First-principles data

F adatom on clean Nb(110), adsorbate density 0.81 nm^-2 by RPBE → shortest bond from adsorbate F to surface Nb 2.27 Å